rev-vdW-DF2 gives a (110) slab of tetragonal Al2CuTi (space group P4/mmm) (4.0 Å slab) a D(E) averaged from about 0.2 eV below to about 0.2 eV above EF of 0.909 states/eV per atom.
r2SCAN+D3(BJ)+SOC gives Sn substituting for Al in TiNbRu4Al2 (space group R-3m) (1 in 8) (remark: doubtful) a D(E) averaged from about 0.4 eV below to about 0.4 eV above EF of 0.363 states/eV per atom.